| Crystal | Space group | Case | Method | Remark | Result |
|---|---|---|---|---|---|
| Ru (0001), bare | - | full inhibitor layer of trimethylamine (bound by NMe3 → C3H8N* + ½ H2), 1.57 nm² supercell, coverage of 3.2 molecules/nm² | r2SCAN+rVV10 | this method missed its lab check on layers' densities and losses | mean reaction energy per molecule -0.95 eV; reaction energy of putting back the most weakly held molecule -0.52 eV |
| electron-induced fragmentation of gas-phase YCl into Cl⁺, a neutral yttrium atom and 2 outgoing electrons | - | - | r2SCAN-D4//ωB97X-D3(BJ) | not checked against measurements; an atom's spin-orbit lowering may be too small | thermochemical threshold energy at 0 K 18.01 eV |
| Re2Al | I4/mmm | Al on Re's site paired with one Re vacancy | RPBE | the same calculation in r2SCAN missed its lab check on diffusion in compounds; a lower path may exist | migration barrier (along c) 4.11 eV; activation energy of diffusion, formation plus migration (along c, stoichiometric crystal at 300 °C) 6.92 eV |
| InGaZnO4 | P2/m | substitutional hafnium on the indium site complexed with an indium-site vacancy, Ga and Zn ordered in rows, charge -2, on the In site with 6 O at 2.15 to 2.21 Å and the In site with 6 O at 2.17 to 2.23 Å, atom: O with 1 Zn at 1.92 Å, 1 Hf at 1.97 Å and 1 In at 2.13 Å, 2.0 Å from the defect | HSE06 ΔSCF on r2SCAN geometries | such values missed their lab check | core-level O 1s binding-energy shift (relative to the same site in the perfect crystal) -0.98 eV; core-level O 1s binding-energy shift (relative to the mean over O's sites in the perfect crystal) -1.22 eV |
| the reaction NH3* → NH2* + H* on Mo(110) precovered with 8.9 Cl per nm² | - | 1.12 nm² cell | harmonic transition-state theory on rev-vdW-DF2 | this method missed its lab check on clean surfaces' barriers; the layer rearranges into a higher form than its reference, and a lower one may exist; the barrier may be too high, as the path starts above the reactants' lowest state | log10 of the forward rate constant in s⁻¹ (200 °C) 1.4; log10 of the forward rate constant in s⁻¹ (300 °C) 3.3; log10 of the forward rate constant in s⁻¹ (400 °C) 4.7; log10 of the backward rate constant in s⁻¹ (300 °C, per site at unit coverages) 3.2 |
| bare (0001)-oriented cobalt surface | - | O atom (in C5O5W; bonded to C, and to Co of the surface; O-C 1.21 Å, O-surface Co 2.15 Å) of reacted W(CO)6 (split into C5O5W (on Co) and CO (on Co)), surface coverage 1.19 nm⁻² | RPBE ΔSCF on r2SCAN+rVV10 geometries | its lab check passed, but had no case like this; other products may be lower | core-level O 1s binding energy (from the Fermi level, calibrated to one measured line) 531.36 eV |
| BCl3 adsorbed on low-cristobalite SiO2(101) with a surface F density of 4.9 nm⁻² | - | molecular adsorbate, areal density 0.61 nm⁻² | r2SCAN+rVV10 | not checked against measurements | adsorption energy (negative if bound) -0.35 eV |
| B20 CoSi(001) / 4 atomic planes of bcc Ta(110) / B20 CoSi(001) junction | - | stacking sequence from the bottom, 5:12:5 surface-cell match, coherency strain at most 3.2%, relative azimuthal rotation of close-packed rows between neighbours 8° then 8° | PBEsol | the same calculation in r2SCAN missed its lab check; an idealized interface | work of adhesion (between the Ta and the upper CoSi) 4.17 J/m² |
| cubic AlAs | - | ruthenium interstitial defect, μi = μi(pure element) for every species | rev-vdW-DF2 with HSE06 band edges | a lower state may be missing; not checked against measurements | formation energy with Fermi level in mid gap 2.43 eV; most stable charge with Fermi level in mid gap 1 e |
| monoclinic (P21/c) ZrO2 with Al on 12.5% and Ge on 6.25% of cation sites and compensating vacancies on 3.12% of O sites | - | stress-free, Zr26Al4Ge2O62 SQS supercell, one configuration | r2SCAN+rVV10 | not checked against measurements | Hill bulk modulus 184 GPa; Hill shear modulus 78 GPa |
| hydroxylated (001) surface of anatase TiO2, bearing 4.7 terminal OH groups per square nanometre | - | reaction OH* + EtSH → SEt* + H2O (surface group's replacement), slab model with a 1.28 nm² lateral cell | RPBE//r2SCAN+rVV10 | not checked against measurements; the barrier may be largely the molecule's release from another site | activation barrier (from the adsorbed state) 1.03 eV; transition-state energy (relative to the separated reactants) 1.26 eV; reverse barrier (from the adsorbed products) 0.23 eV; overall barrier (largest rise from any state to a later one, desorption included) 1.26 eV |
| In-Ga-Zn oxide (amorphous, 5:1:6 metal atomic ratio) | - | O atom (bonded to 2 In and 2 Zn; 3.94 Å from the defect) at interstitial H (charge +1; as a hydroxyl; nearest metals In at 2.6 Å, In at 2.6 Å, In at 2.7 Å, In at 2.8 Å and Zn at 3.5 Å) | r2SCAN | such values missed their lab check; a learned potential made the glass; includes a lasting rearrangement of the glass | quadrupole coupling C_Q of ¹⁷O -1.28 MHz; field-gradient asymmetry η 0.82 |